Calculated properties

interstitial F at the coincidence interface of tetragonal MoSi2(110) with Ta-terminated WC-type TaN(0001), one solute atom per 0.71 nm², matched at 4:9 surface cells, rotated by 0.1°, TaN strained by 2.8% and 2.5% | RPBE (remark: not checked against measurements; an idealized interface, with no sites tried inside the TaN) | energy of the solute at its most stable segregation site minus that at an interstitial site in bulk MoSi2: -3.80 eV
interstitial O at the coincidence interface of tetragonal MoSi2(110) with Ru(0001), 1 solute per 1.24 nm², 7:19 surface unit cell match, twist angle 4.2°, Ru strain 1.6% and 1.3% | DFT-PBEsol (remark: not checked against measurements; an idealized interface, with no sites tried inside the Ru) | energy of the solute at its most stable segregation site minus that at an interstitial site in bulk MoSi2: -1.44 eV
tetragonal-phase MoSi2(110) / TiN(111) (N-terminated) coincidence interface containing interstitial B, solute coverage 1 atom per 0.71 nm², 4:9 coincidence cell, 0.1° rotation, TiN strained 0.9% and 0.6% | RPBE (remark: not checked against measurements; an idealized interface, with no sites tried inside the TiN) | energy of the solute at its most stable segregation site minus that at an interstitial site in bulk MoSi2: -2.79 eV
B interstitial at the coincidence-lattice interface between tetragonal MoSi2(110) and Si-terminated 3C-SiC(111), solute coverage 1 atom per 0.71 nm², 4:9 coincidence cell, 0.1° rotation, SiC strained -2% and -2.3% | DFT-r2SCAN (remark: not checked against measurements; an idealized interface, with no sites tried inside the SiC) | energy of the solute at its most stable segregation site minus that at an interstitial site in bulk MoSi2: -1.87 eV
interstitial F at the coincidence interface of tetragonal MoSi2(110) with Ti(0001), 1 solute per 0.71 nm², 4:9 surface unit cell match, twist angle 0.1°, Ti strain 2.8% and 2.5% | RPBE (remark: not checked against measurements; an idealized interface, with no sites tried inside the Ti) | energy of the solute at its most stable segregation site minus that at an interstitial site in bulk MoSi2: -5.64 eV
interstitial H at the metastable form of the coincidence interface of tetragonal MoSi2(110) with O-terminated α-quartz SiO2(0001), solute coverage 1 atom per 1.59 nm², 9:7 coincidence cell, 19° rotation, SiO2 strained 4.4% and 4% | DFT-PBEsol (remark: not checked against measurements; an idealized interface, with no sites tried inside the SiO2; the partner has distorted; the clean interface may be only metastable) | energy of the solute at its most stable segregation site minus that at an interstitial site in bulk MoSi2: -1.70 eV
interstitial N at the (112)[1-10] symmetric tilt grain boundary in C11b MoSi2, one solute atom per 0.82 nm² | DFT-PBEsol (remark: not checked against measurements) | energy of the solute at its most stable segregation site minus that at an interstitial site in bulk MoSi2: -1.23 eV
interstitial O at the coincidence interface of tetragonal MoSi2(110) with bcc Ta(110), one solute atom per 1.06 nm², matched at 3:7 surface cells, rotated by 24.7°, Ta strained by 1.4% and -3.1% | DFT-PBEsol (remark: not checked against measurements; an idealized interface, with no sites tried inside the Ta) | energy of the solute at its most stable segregation site minus that at an interstitial site in bulk MoSi2: -4.77 eV
interstitial C at the coincidence interface of tetragonal MoSi2(110) with β-Si3N4(0001), solute coverage 1 atom per 0.53 nm², 3:1 coincidence cell, 29.9° rotation, Si3N4 strained 3.1% and 2.8% | DFT-r2SCAN (remark: not checked against measurements; an idealized interface, with no sites tried inside the Si3N4) | energy of the solute at its most stable segregation site minus that at an interstitial site in bulk MoSi2: -4.98 eV